Calculated properties

When NiNbB (space group Cmcm, orthorhombic) is calculated with r²SCAN, the modulus of rigidity is 149 GPa and the E is 374 GPa.
We ran HSE on LiZn2BO4 (space group I-42m) and found that its calculated E_g is 4.8 eV.
We ran r2SCAN+U on Mn15PbO16 (space group I-42m, tetragonal) and found that its total magnetic moment per atom is 0.2 μB per atom.
When PdCrAs (space group P-62m, hexagonal) is calculated with GGA-PBE, the calculated E_g is 0.0 eV.
When SnCsP (space group P6_3mc, hexagonal) is calculated with optB86b-vdW, the crystallographic density D_x is 4.71 g/cm³.
We ran r²SCAN on Ru2MgSb (space group I4/mmm, tetragonal) and found that its V/N is 15 A^3/atom.
We ran r2SCAN with spin-orbit coupling on Cs2SrMgBi2 (space group Pmc21) and found that its r2SCAN+SOC band gap is 0.28 eV.
When Ca3SiN3 (space group R-3) is calculated with r²SCAN, the modulus of rigidity is 61 GPa and the E is 151 GPa.